[HSE06] AlPd4Sc5 in P4/mmm, (110) face, 7.0 Å film (remark: doubtful: it includes the strain energy of another functional's geometry): E_surf = 1.30 J m⁻²
[r²SCAN] Ni2La2O5 in P42/m, (110) face, 9.3 Å film: E_surf = 1.30 J m⁻²
[MACE-MPA-0 (machine-learned potential)] Ga4AlAs5 in Cm, (010) surface, 4.0 Å film: E_surf = 0.55 J m⁻²
[r²SCAN] SnPt2MgSr in I-4m2, (100) face, 8.7 Å film: E_surf = 1.02 J m⁻²